Task: estimate the DFT-r2SCAN result for hafnium monocarbide (Fm3̄m) ([100] tensile deformation with full transverse and shear relaxation) (remark: past the first instability in r2SCAN).
Answer: separation of the hafnium–carbon neighbours most extended by the load at 25% applied tensile strain 2.900 Å